DFT results

When a Cd atom occupying an In lattice site in InAg3Mg4 (space group P4/mmm, #123) (1-in-4 replacement) is calculated with DFT-r2SCAN, the substitution energy E_sub is -0.04 eV.
We ran PET-OMat-S (machine-learned potential) on a Ta atom occupying a Nb lattice site in NbCs2Br2I4 (space group I4/mmm, #139) (1-in-4 replacement) and found that its substitution energy E_sub is 0.03 eV.
When a Se atom occupying an I lattice site (site 2 of 5) in NbI5 (space group P2_1/c, #14) (1-in-20 replacement) is calculated with SOGGA (remark: doubtful: it includes the strain energy of another functional's geometry), the substitution energy E_sub is 1.12 eV.
When Bi substituting for S (site 1 of 2) in SnHgS2 (space group P3m1) (1 in 18) is calculated with PET-OMat-S (machine-learned potential), the substitution energy E_sub is 1.66 eV.
When a B atom occupying an Al lattice site (site 2 of 5) in Al5Ga3P5Sb3 (space group Pmm2, #25) (1-in-10 replacement) is calculated with r2SCAN+rVV10, the substitution energy E_sub is 1.81 eV.
We ran DFT-HSE06 on a Ru atom occupying a Ga lattice site in cubic GaP (1-in-27 replacement) (remark: doubtful: it includes the strain energy of another functional's geometry) and found that its substitution energy E_sub is 1.59 eV.
When Ag substituting for Sn (6-fold site) in Sn3As2Se6 (space group P-3) (1 in 9) is calculated with DFT-PBEsol, the substitution energy E_sub is 0.48 eV.
When an I atom occupying a Se lattice site (site 2 of 5) in Zn3Cd3Se5Te (space group P3m1, #156) (1-in-15 replacement) is calculated with AM05 (remark: doubtful: it includes the strain energy of another functional's geometry), the substitution energy E_sub is 1.29 eV.
When a Sn atom occupying a Ti lattice site (site 2 of 2) in D024 Pd3Ti (1-in-12 replacement) is calculated with r2SCAN-L (remark: doubtful: it includes the strain energy of another functional's geometry), the substitution energy E_sub is 0.53 eV.
When a Hf atom occupying a vanadium lattice site in corundum-type V2O3 (1-in-16 replacement) is calculated with DFT-HSE06 (remark: doubtful: the cell isn't fully relaxed), the substitution energy E_sub is -1.32 eV.
When a Ga atom occupying an Al lattice site in AlNbZrC (space group P6_3mc, #186) (1-in-8 replacement) is calculated with PET-OMAD-S (machine-learned potential), the substitution energy E_sub is -0.21 eV.
When W substituting for Li in LiZr3 (space group I4/mmm) (1 in 8) is calculated with SevenNet-l3i5 (machine-learned potential), the substitution energy E_sub is 0.59 eV.
We ran AM05 on a Ca atom occupying a Ba lattice site (14-fold site) in Ag3Ba5 (space group P6_3/mcm, #193) (1-in-20 replacement) (remark: doubtful: it includes the strain energy of another functional's geometry) and found that its substitution energy E_sub is -0.03 eV.
We ran DFT-HSE06 on a Sn atom occupying a Si lattice site (site 1 of 2) in NiHf2Si3 (space group Fmmm, #69) (1-in-18 replacement) and found that its substitution energy E_sub is 2.25 eV.
When an In atom occupying a Tl lattice site in TlKTe2 (space group I4/mcm, #140) (1-in-8 replacement) is calculated with BEEF-vdW, the substitution energy E_sub is -0.79 eV.
When a Si atom occupying a Sn lattice site in SnMgF6 (space group R-3, #148) (1-in-4 replacement) is calculated with DFT-HSE06, the substitution energy E_sub is -3.25 eV.
We ran r2SCAN+rVV10 on an Au atom occupying a Cu lattice site in GeCu2O4 (space group C2/c, #15) (1-in-8 replacement) (remark: doubtful: it includes the strain energy of another functional's geometry) and found that its substitution energy E_sub is 2.73 eV.
We ran DFT-r2SCAN on Ge substituting for Bi in Sr5Bi3 (space group P63/mcm) (1 in 12) and found that its substitution energy E_sub is 1.15 eV.
When a Pd atom occupying a Pt lattice site in Zn4Pt2Ba (space group P4_2/mnm, #136) (1-in-8 replacement) is calculated with PET-OMAD-S (machine-learned potential), the substitution energy E_sub is 0.24 eV.
When Rh substituting for Pt in Fr2PtH2 (space group I4/mmm) (1 in 5) is calculated with DFT-PBEsol, the substitution energy E_sub is 2.26 eV.
When a S atom occupying an O lattice site (site 2 of 2) in fergusonite NbLaO4 (space group C2/c, #15) (1-in-16 replacement) is calculated with BEEF-vdW (remark: doubtful: it includes the strain energy of another functional's geometry), the substitution energy E_sub is 3.55 eV.
When a B atom occupying a Zn lattice site in wurtzite ZnSe (space group P6_3mc, #186) (1-in-18 replacement) is calculated with DFT-PBEsol (remark: doubtful), the substitution energy E_sub is 3.25 eV.
When Cr substituting for V in BaV2P2 (space group I4/mmm) (1 in 10) is calculated with DFT-r2SCAN, the substitution energy E_sub is 0.86 eV.
We ran vdW-DF3-opt1 on Hg substituting for In in InSbSnS (space group R3m) (1 in 8) (remark: doubtful: it includes the strain energy of another functional's geometry) and found that its substitution energy E_sub is 0.83 eV.